We ran r2SCAN on an O atom (bonded to 2 In and 1 Ga; to 3 In and 1 Ga without the defect; 3.82 Å from the defect) at interstitial H (charge -1; as a hydroxyl; nearest metals Ga at 2.2 Å, Ga at 2.5 Å, Ga at 2.7 Å, Zn at 2.8 Å and In at 3.0 Å) in InGaZnO$_4$ with an amorphous structure (remark: not checked against measurements; a learned potential made the glass; metals trap two of the electrons, and in HSE06 such forms are almost never as stable as charge +1; includes a lasting rearrangement of the glass; without the cell's charged background, about 0.2 eV higher per unit of positive charge; with the core hole its sign may differ) and found that its O 1s binding energy shift in the initial-state approximation, relative to the O mean in the pristine film is -0.28 eV and its defect-induced initial-state shift in the O 1s binding energy of the same atom is -0.57 eV.